Task: estimate the ωB97M-V/C-PCM//B3LYP-D4 result for the aqueous cleavage of the Si-Si bond of SiH-Si under the dimer of a nine-atom cage cut from Si(100) and capped with H (a cluster model of silicon) by HF (extra explicit waters: 3, etchant: 1 M, mechanism: direct (no adduct), path: alternative to the lowest found) (remark: this method missed its lab check).
Answer: activation free energy at 25 °C (largest rise from the reactants or any earlier minimum) 131.1 kJ mol⁻¹